Formula; Case; Theory; Remark; ⟨d(Ni–Ni)⟩ [angstrom]; Mean bond length between neighboring nickel and zirconium atoms [angstrom]; ⟨d(Zr–Zr)⟩ [angstrom]
amorphous phase of Zr61Ni39; nspin = 1, connectivity from covalent radii with 0.45 Å tolerance on their sum; r²SCAN; a learned potential made the glass; 2.61; 2.79; 3.32